DFT results

When Pd interstitial at the 30° Shockley partial dislocation in Si [Fd$\bar{3}$m] (Burgers vector 1/6⟨112⟩, line along ⟨110⟩, glide plane (111), core structure: glide set, with its core atoms paired along the line, one defect per 15.4 Å of line) is calculated with r²SCAN, the shortest interatomic distance from Pd in the bulk crystal (charge state 0) is 2.46 Å, the Löwdin atomic charge on Pd in the bulk (q = 0) is 0.43 e and the bulk defect relaxation volume (q = 0) is 7.8 Å^3.